Computed values

PBEsol gives Sc_Ge in Ti5Ge3 (P63/mcm, No. 193) (on 1 of 12 sublattice sites) a ΔE_sub of 3.72 eV.

r2SCAN predicts that Fe_Nb (5-fold site) in tetragonal Nb4N3 (on 1 of 20 sublattice sites) has an electronic DOS in a window of about ±0.4 eV centered on the Fermi energy of 0.388 states/eV per atom, a spin polarisation of the electronic states near the Fermi level of -0.99 %, a total magnetic moment per cell of 3.436 μ_B and a maximum local spin moment of 3.191 μ_B.

rVV10 gives Sb_Te (site 1 of 3) in In4SSe2Te3 (Cm, No. 8) (on 1 of 9 sublattice sites) an electronic DOS in a window of about ±0.4 eV centered on the Fermi energy of 0.334 states/eV per atom.

Stillinger-Weber (force field) predicts that HgZnSeTe (C2, No. 5) has a shear modulus (VRH average) of 21.36 GPa, an aggregate Young's modulus Y (VRH) of 56.88 GPa, a maximum zone-centre vibrational frequency of the computational cell of 300.1 1/cm, an energy relative to the composition-weighted average of Hg2SeTe and Zn2SeTe in their I-42m forms of 7.333 meV atom⁻¹, a Hill-averaged Poisson ratio of 0.332 and a longitudinal sound speed in the polycrystalline material of 3.482 km s⁻¹.